Simulation summary

Q: What does transition-state theory on optB88-vdW//r2SCAN+rVV10 give for H2 adsorbed on non-crystalline HfO2 with 6.7 OH nm⁻², on which O-H* + MoO2Br2 → O-MoO2Br* + HBr has taken place (1.19 nm² periodic slab model) (remark: not checked against measurements; one patch of a glass that a learned potential made)?
A: The Arrhenius E_des for intact molecular desorption at 250 °C is 0.05 eV, the 150 °C rate constant for desorption as the intact molecule, as log10(k/s⁻¹) is 12.4, the 250 °C rate constant for desorption as the intact molecule, as log10(k/s⁻¹) is 12.5, the 350 °C rate constant for desorption as the intact molecule, as log10(k/s⁻¹) is 12.6 and the 450 °C rate constant for desorption as the intact molecule, as log10(k/s⁻¹) is 12.7.